Li2Co(SO4)2 in P21/c; r2SCAN+U; u_rms(Li) along a at 298 K 0.125 angstrom; square root of the b-axis mean-square displacement of Li at 298 K 0.109 angstrom; u_rms,∥c(Li, 298 K) 0.120 angstrom; u_rms(Co) along a at 298 K 0.088 angstrom; square root of the b-axis mean-square displacement of Co at 298 K 0.081 angstrom; u_rms,∥c(Co, 298 K) 0.091 angstrom
baddeleyite-type NbON; DFT (r2SCAN); u_rms(N) along a at 298 K 0.065 angstrom; square root of the b-axis mean-square displacement of N at 298 K 0.060 angstrom; u_rms,∥c(N, 298 K) 0.060 angstrom
NaFe3(SO4)2(OH)6 in C2; r2SCAN+U; u_rms(H) along a at 298 K 0.179 angstrom; square root of the b-axis mean-square displacement of H at 298 K 0.143 angstrom; u_rms,∥c(H, 298 K) 0.170 angstrom; u_rms(S) along a at 298 K 0.072 angstrom; square root of the b-axis mean-square displacement of S at 298 K 0.089 angstrom; u_rms,∥c(S, 298 K) 0.078 angstrom
Tl₂Nb₃Br₉ in C2/m, #12; r2SCAN+rVV10; u_rms(Br) along a at 298 K 0.148 angstrom; square root of the b-axis mean-square displacement of Br at 298 K 0.154 angstrom; u_rms,∥c(Br, 298 K) 0.146 angstrom
Cs₂CeCl₆ in P3̄m1, #164; r2SCAN+rVV10; u_rms,∥c(Cs, 298 K) 0.163 angstrom; root mean square atomic displacement (Cs, ⊥ c, 298 K) 0.164 angstrom; u_rms,∥c(Ce, 298 K) 0.137 angstrom; root mean square atomic displacement (Ce, ⊥ c, 298 K) 0.120 angstrom; u_rms,∥c(Cl, 298 K) 0.172 angstrom; root mean square atomic displacement (Cl, ⊥ c, 298 K) 0.173 angstrom
Ca4AsNTe in Cmcm; r2SCAN+rVV10; u_rms(N) along a at 298 K 0.076 angstrom; square root of the b-axis mean-square displacement of N at 298 K 0.102 angstrom; u_rms,∥c(N, 298 K) 0.076 angstrom; u_rms(Te) along a at 298 K 0.094 angstrom; square root of the b-axis mean-square displacement of Te at 298 K 0.083 angstrom; u_rms,∥c(Te, 298 K) 0.094 angstrom
BaSn(BO3)2 in R-3; DFT (r2SCAN); u_rms,∥c(O, 298 K) 0.123 angstrom; root mean square atomic displacement (O, ⊥ c, 298 K) 0.095 angstrom
orthorhombic NdCoO₃ in Pnma, #62; r2SCAN+U; u_rms(Nd) along a at 298 K 0.067 angstrom; square root of the b-axis mean-square displacement of Nd at 298 K 0.061 angstrom; u_rms,∥c(Nd, 298 K) 0.064 angstrom; u_rms(Co) along a at 298 K 0.050 angstrom; square root of the b-axis mean-square displacement of Co at 298 K 0.050 angstrom; u_rms,∥c(Co, 298 K) 0.050 angstrom